compound & space group & case & experiment & functional & remark & result \\
\hline
BGaAlP3 & P3m1 & - & - & r²SCAN & - & volume 17.5 Å3/atom \\
cesium bismuth sulfide (CsBiS$_2$) & R3m & - & - & SCAN & - & hole effective mass (harmonic mean over directions) 1.603 m_0 \\
Mg-Hf-Ru-Cu compound MgHfRuCu & F$\bar{4}$3m & - & - & HSE & - & DOS near E$_F$ (about ±0.2 eV) 0.564 states/eV per atom; average band velocity magnitude at E$_F$ 5.209 10⁵ m/s; G$_{Hill}$ 42.61 GPa; Young's modulus (Voigt–Reuss–Hill average) 115.8 GPa; stiffness matrix element C11 169.3 GPa; stiffness matrix element C12 120.8 GPa \\
CaSnSSe & Pmm2 & - & - & HSE & - & mass density 4.349 g/cc; ⟨d$_{NN}$⟩ 2.841 Å; cell parameter a 4.141 Å; b lattice parameter 5.900 Å; c 4.217 Å; mean bond length between the Ca site and its 6 nearest neighbours 2.955 Å \\
GeSn$_9$ & R3m & - & - & GGA-PBEsol & - & minimum optical phonon frequency ω$_{min}$ at the Γ point (imaginary modes negative) 25.48 1/cm \\
CsLiSnBr$_4$Cl$_2$ & C2 & -3% isotropic strain within the (001) plane & - & rSCAN & - & calculated E$_{gap}$ 2.69 eV \\
zinc molybdenum nitride (ZnMoN$_2$) & P6$_3$/mmc & +1% isotropic strain within the (0001) plane & - & GGA-PBEsol & - & calculated E$_{gap}$ 0.25 eV \\
YScIn2N4 & R3m & -1% uniaxial strain along [0001] & - & HSE & - & calculated E$_g$ (direct) 2.553 eV \\
TlK2InCl4 & P2/m & - & - & PET-OMAD-S (machine-learned potential) & - & bulk modulus 21 GPa \\
CaCuTeF & P4/nmm & - & - & PBEsol+SOC & - & calculated E$_{gap}$ 1.59 eV \\
KNa$_3$SiCN$_4$ & Cm & - & - & GGA-PBEsol & doubtful: the cell and its end members may not have kept one structure & ΔH$_{mix}$ relative to K$_4$SiCN$_4$ (C2/m) and Na$_4$SiCN$_4$ (C2/m) 19.00 meV per atom \\
tantalum vanadium nitride (Ta$_2$VN$_3$) & Amm2 & - & - & GGA-PBEsol & - & formation energy -1.29 eV atom⁻¹ \\
ZrPt2S2Te4 & P3m1 & +1.5% biaxial strain in the (0001) plane & - & HSE & - & calculated E$_{gap}$ 0.00 eV \\
L12 VPt$_3$ & - & under uniaxial strain of +3% in the [001] direction & unstrained VPt3 (phase not stated): ordered moment = 1 μB (for V, 1.7 K, atomically ordered) & HISS & - & DOS near E$_F$ (about ±0.2 eV) 0.325 states/eV per atom; spin polarization near E$_F$ 60.71 %; largest on-site spin moment 2.006 Bohr magnetons; strain-induced change in total energy 11.55 meV per atom; uniaxial normal stress (compression negative) 7.872 GPa \\
barium strontium magnesium sulfide (Ba$_2$SrMgS$_4$) & P2/m & - & - & DD-r2SCANH & - & calculated E$_g$ (direct) 3.801 eV \\
InSn$_3$C$_3$N & Pm & - & - & GGA-PBEsol & - & formation energy 0.57 eV atom⁻¹ \\
CsCl2 & C2/m & - & - & PET-OMAD-S (machine-learned potential) & - & volume 36.8 Å3/atom \\
Mg5S3Se2 & Cm & - & - & HSE & - & calculated E$_{gap}$ 3.86 eV \\
ordered Na$_{0.5}$K$_{0.5}$CdAs & No. 99 & - & - & GGA-PBEsol & - & minimum optical phonon frequency ω$_{min}$ at the Γ point (imaginary modes negative) 67.07 1/cm \\
Zn$_2$Ge$_2$P$_3$Bi & C2 & - & - & LDA & - & conduction-band effective mass 0.05 m_0 \\
AlYSn2 & I4/mmm & on the lattice of MgYSn2 & - & GGA-PBEsol & - & intrinsic resistivity at 300 K 19.1 micro-ohm cm \\
In$_2$PbBr$_2$I$_2$ & C2/m & - & - & SevenNet-l3i5 (machine-learned potential) & - & formation energy -0.76 eV atom⁻¹ \\
ZnZr2Ti & P4/mmm & - & - & GGA-PBEsol & doubtful: it relaxed to a cell whose proportions differ from the given one's by over 8% & DOS near E$_F$ (about ±0.2 eV) 1.038 states/eV per atom; average band velocity magnitude at E$_F$ 2.742 10⁵ m/s; G$_{Hill}$ 36.69 GPa; Young's modulus (Voigt–Reuss–Hill average) 98.84 GPa; stiffness matrix element C11 149.9 GPa; stiffness matrix element C12 68.58 GPa \\
2H-tin disulfide & P$\bar{3}$m1 & shear strain of +3% between the [11$\bar{2}$0] and [1$\bar{1}$00] directions & - & r2SCAN+D3(BJ) & - & strain-induced change in total energy 3.244 meV per atom; shearing stress (τ) 1.508 GPa \\